Simulation summary

| formula | system | method | remark | nearest-neighbour Au–O distance, charge state -2 [angstrom] |
|---|---|---|---|---|
| tetragonal HfO₂ | interstitial Au atom (Auᵢ) | HSE06 | the guest may have taken a host atom's site; this charge state isn't settled | 2.44 |